DFT results

Within transition-state theory on rev-vdW-DF2//r2SCAN+rVV10, the reaction O-H* + HfI4 → O-HfI3* + HI at a full inhibitor layer of acetic acid (bound by AcOH + OH* → C2H3O2* + H2O; 3.4 per nm²), less one molecule per cell, on amorphous SiO2 film surface with an areal OH density of 4.1/nm² (1.45 nm² cell, gas at 10 Pa) (remark: not checked against measurements; an unconfirmed saddle; one patch of a glass that a learned potential made; the separated products may be too high; the slab has a lower form; with estimated vibrations) is found to have a log10 of the net rate per site in s⁻¹, ignoring competing reactions (150 °C) of 4.0, a log10 of the net rate per site in s⁻¹, ignoring competing reactions (250 °C) of 3.9 and a log10 of the net rate per site in s⁻¹, ignoring competing reactions (350 °C) of 3.7.

Within transition-state theory on rev-vdW-DF2//r2SCAN+rVV10, the reaction [C6H4N3]* + Ru(EtCp)2 → EtCp* + [C6H4N3]Ru(EtCp) (Ru(EtCp)2 = bis(ethylcyclopentadienyl)ruthenium) at a full inhibitor layer of benzotriazole (bound by benzotriazole + NH2* → C6H4N3* + NH3; 3.4 per nm²) on a-Si3N4 with 4.3 NH2/nm² and 4.3 NH/nm² (1.16 nm² cell, gas at 10 Pa) (remark: not checked against measurements; from a constrained structure, not a true saddle; its edge-sharing tetrahedra may be unusually reactive; one patch of a glass that a learned potential made; the final products' energy is unknown; the slab has a lower form; with estimated vibrations) is found to have a log10 of the net rate per site in s⁻¹, ignoring competing reactions (150 °C) of -95.7, a log10 of the net rate per site in s⁻¹, ignoring competing reactions (250 °C) of -77.7 and a log10 of the net rate per site in s⁻¹, ignoring competing reactions (350 °C) of -65.4.

The reaction SiH3(NiPr2) → SiH3* + NiPr2* (SiH3(NiPr2) = (diisopropylamino)silane) at a full inhibitor layer of butanethiol (bound by BuSH → C4H9S* + ½ H2; 5.7 per nm²), less one molecule per cell, on Ru(0001) (clean surface) (1.57 nm² cell, gas at 10 Pa) was studied in transition-state theory on rev-vdW-DF2//r2SCAN+rVV10 (remark: not checked against measurements; from a constrained structure, not a true saddle; the final products' energy is unknown; the inhibitors move aside, over an unknown barrier; with estimated vibrations), where its log10 of the net rate per site in s⁻¹, ignoring competing reactions (150 °C) equals -28.2, its log10 of the net rate per site in s⁻¹, ignoring competing reactions (250 °C) equals -23.0 and its log10 of the net rate per site in s⁻¹, ignoring competing reactions (350 °C) equals -19.4.